Simulation summary

Compound & Functional & Remark & Result \\
\hline
cubic ThP(100) on top of orthorhombic Rb2S3(100) & r2SCAN+rVV10 with HSE06 band edges & this method failed a lab check: a barrier's change between two metals on one substrate & electron barrier 0.89 eV; hole barrier 1.51 eV \\
cubic ZrB12(100) on top of 4H SiC(11-20) & r2SCAN+rVV10 with HSE06 band edges & this method failed a lab check: a barrier's change between two metals on one substrate & electron barrier 1.60 eV; hole barrier 1.55 eV \\
F-43m InSb(100) on I-42d AgInTe2(001), fit 2 & hybrid DFT (HSE06) & not checked against measurements & valence offset (film less substrate) 0.14 eV; conduction offset (film less substrate) -0.58 eV \\
ScSi on AlGaSb2(110) & r2SCAN with HSE06 band edges & this method failed a lab check: a barrier's change between two contacts on one III–V crystal; this method failed a lab check: a barrier's change between two nitrides or other such compounds on Si or Ge & electron barrier 0.19 eV; hole barrier 0.66 eV \\